{"compound": "PbAgLu", "space_group": "#216", "method": "isotropic Eliashberg theory in PBEsol", "superconducting temperature by isotropic Eliashberg theory [K]": 0.0}